Simulation summary

Formula  Case  Functional  Remark  Absolute vacuum-level difference between the two surfaces [eV]
substrate-free ZrO2 film 5 cation layers thick, cut parallel to the (111) plane of the monoclinic P21/c crystal  6 H2O adsorbed on each surface per 49 Å² cell  PBEsol on r²SCAN+rVV10 geometries  not checked against measurements; some molecules are loosely bound and turn easily; sensitive to the arrangement of H  0.01
substrate-free Hf0.5Zr0.5O2 film 5 cation layers thick, cut parallel to the (111) plane of the monoclinic P21/c crystal  interleaved Hf and Zr planes, top and bottom surfaces each with 4 H2O adsorbed per 49 Å² cell  LDA on r²SCAN+rVV10 geometries  not checked against measurements; sensitive to the arrangement of H  0.11
unsupported (100) nanosheet comprising 6 cationic layers of orthorhombic Pbcn-HfO2  indexed with a = 4.9 Å, b = 5.7 Å, c = 5.2 Å, coverage of 1 H2O per 30 Å² on each surface  LDA on r²SCAN+rVV10 geometries  not checked against measurements; sensitive to the arrangement of H  0.00